Simulation summary

Within r²SCAN, Ba7PbMn6O20 (Cm) is found to have a bulk modulus B of 102 GPa.

Within r²SCAN, Sc5Ti3N8 (R-3m) is found to have a bulk modulus B of 243 GPa.

Within r²SCAN, orthorhombic WNi₂Te₂ (Pnma) is found to have a bulk modulus B of 37 GPa.

Within PBEsol, rhombohedral Bi₂Pd₂ScLa (R3m) is found to have a bulk modulus B of 87 GPa.